Calculated properties

Compound; Case; Functional; Result
two-atom system of uncharged F and As in free space; spin-polarized (unrestricted), lowest state found; scalar-relativistic r2SCAN; "expectation value of S² (0.45 Å apart) 2.03; expectation value of S² (0.5 Å apart) 2.01; expectation value of S² (0.6 Å apart) 0.00; expectation value of S² (0.7 Å apart) 2.01; expectation value of S² (0.8 Å apart) 2.01; expectation value of S² (0.9 Å apart) 2.01"
two-atom system of uncharged Mn and Tl in free space; spin-polarized (unrestricted), lowest state found; scalar-relativistic r2SCAN; "expectation value of S² (1.3 Å apart) 12.01; expectation value of S² (1.4 Å apart) 3.08; expectation value of S² (1.5 Å apart) 6.88; expectation value of S² (1.6 Å apart) 6.78; expectation value of S² (1.8 Å apart) 6.77; expectation value of S² (2 Å apart) 6.89"
an isolated pair of neutral Li and V atoms; lowest electronic state found, spin-unrestricted; scalar-relativistic r2SCAN; "expectation value of S² (0.07 Å apart) 6.01; expectation value of S² (0.1 Å apart) 6.01; expectation value of S² (0.125 Å apart) 2.00; expectation value of S² (0.15 Å apart) 2.00; expectation value of S² (0.2 Å apart) 2.00; expectation value of S² (0.25 Å apart) 2.00"
an isolated pair of neutral Ar and Ga atoms; lowest electronic state found, spin-unrestricted; scalar-relativistic r2SCAN; "expectation value of S² (1.1 Å apart) 0.76; expectation value of S² (1.2 Å apart) 0.76; expectation value of S² (1.3 Å apart) 0.76; expectation value of S² (1.4 Å apart) 0.76; expectation value of S² (1.5 Å apart) 0.76; expectation value of S² (1.6 Å apart) 0.76"
two-atom system of uncharged Ti and Xe in free space; spin-polarized (unrestricted), lowest state found; scalar-relativistic r2SCAN; "expectation value of S² (0.25 Å apart) 2.01; expectation value of S² (0.3 Å apart) 1.00; expectation value of S² (0.35 Å apart) 1.48; expectation value of S² (0.4 Å apart) 2.00; expectation value of S² (0.45 Å apart) 2.01; expectation value of S² (0.5 Å apart) 2.01"
two-atom system of uncharged O and Ba in free space; spin-polarized (unrestricted), lowest state found; scalar-relativistic r2SCAN; "expectation value of S² (0.5 Å apart) 2.02; expectation value of S² (0.6 Å apart) 0.00; expectation value of S² (0.7 Å apart) 0.00; expectation value of S² (0.8 Å apart) 0.00; expectation value of S² (0.9 Å apart) 0.00; expectation value of S² (1 Å apart) 0.00"
two-atom system of uncharged Sc and Ga in free space; spin-polarized (unrestricted), lowest state found; scalar-relativistic r2SCAN; "expectation value of S² (1.8 Å apart) 2.02; expectation value of S² (2 Å apart) 6.00; expectation value of S² (2.2 Å apart) 6.00; expectation value of S² (2.4 Å apart) 2.55"
an isolated pair of neutral Be and Ag atoms; lowest electronic state found, spin-unrestricted; scalar-relativistic r2SCAN; "expectation value of S² (0.4 Å apart) 0.76; expectation value of S² (0.45 Å apart) 0.76; expectation value of S² (0.5 Å apart) 0.76; expectation value of S² (0.6 Å apart) 0.76; expectation value of S² (0.7 Å apart) 0.77; expectation value of S² (0.8 Å apart) 0.75"
two-atom system of uncharged Sn and Ba in free space; spin-polarized (unrestricted), lowest state found; scalar-relativistic r2SCAN; "expectation value of S² (2.4 Å apart) 0.00; expectation value of S² (2.6 Å apart) 2.01; expectation value of S² (2.8 Å apart) 2.01"
an isolated pair of neutral Ne and Cr atoms; lowest electronic state found, spin-unrestricted; scalar-relativistic r2SCAN; "expectation value of S² (0.9 Å apart) 0.00; expectation value of S² (1 Å apart) 6.04; expectation value of S² (1.1 Å apart) 6.05; expectation value of S² (1.2 Å apart) 6.05; expectation value of S² (1.3 Å apart) 6.07; expectation value of S² (1.4 Å apart) 6.12"
an isolated pair of neutral S and Rh atoms; lowest electronic state found, spin-unrestricted; scalar-relativistic r2SCAN; "expectation value of S² (0.6 Å apart) 0.76; expectation value of S² (0.7 Å apart) 0.76; expectation value of S² (0.8 Å apart) 0.76; expectation value of S² (0.9 Å apart) 3.76; expectation value of S² (1 Å apart) 3.76; expectation value of S² (1.1 Å apart) 3.76"
two-atom system of uncharged K and Au in free space; spin-polarized (unrestricted), lowest state found; scalar-relativistic r2SCAN; "expectation value of S² (0.7 Å apart) 0.00; expectation value of S² (0.8 Å apart) 0.00; expectation value of S² (0.9 Å apart) 0.00; expectation value of S² (1 Å apart) 0.00; expectation value of S² (1.1 Å apart) 0.00; expectation value of S² (1.2 Å apart) 0.00"
two-atom system of uncharged Na and Cs in free space; spin-polarized (unrestricted), lowest state found; scalar-relativistic r2SCAN; "expectation value of S² (0.2 Å apart) 0.00; expectation value of S² (0.25 Å apart) 0.00; expectation value of S² (0.3 Å apart) 0.00; expectation value of S² (0.4 Å apart) 2.01; expectation value of S² (0.45 Å apart) 6.01; expectation value of S² (0.5 Å apart) 6.02"
two-atom system of uncharged C and Mg in free space; spin-polarized (unrestricted), lowest state found; scalar-relativistic r2SCAN; "expectation value of S² (0.7 Å apart) 2.01; expectation value of S² (0.8 Å apart) 0.00; expectation value of S² (0.9 Å apart) 0.00; expectation value of S² (1 Å apart) 0.00; expectation value of S² (1.1 Å apart) 2.01; expectation value of S² (1.2 Å apart) 2.01"
an isolated pair of neutral He and Be atoms; lowest electronic state found, spin-unrestricted; scalar-relativistic r2SCAN; "expectation value of S² (0.05 Å apart) 2.01; expectation value of S² (0.07 Å apart) 2.01; expectation value of S² (0.1 Å apart) 2.01; expectation value of S² (0.125 Å apart) 2.01; expectation value of S² (0.15 Å apart) 0.00; expectation value of S² (0.2 Å apart) 0.00"
two-atom system of uncharged He and Sb in free space; spin-polarized (unrestricted), lowest state found; scalar-relativistic r2SCAN; "expectation value of S² (1.4 Å apart) 0.76; expectation value of S² (1.5 Å apart) 0.76; expectation value of S² (1.6 Å apart) 0.76; expectation value of S² (1.8 Å apart) 0.76; expectation value of S² (2 Å apart) 3.75; expectation value of S² (2.2 Å apart) 3.75"